[PBE+U] Li2CrSiO5 in #31: net magnetization = 0.2 Bohr magnetons per atom